DFT results

nitrogen at a Σ5 (001) twist boundary in body-centered cubic molybdenum, 1.01 solute atoms per nm² by RPBE (remark: the same calculation in r2SCAN missed its lab check) → segregation energy at the most stable site, relative to the most stable site in bulk Mo (negative = bound) -2.43 eV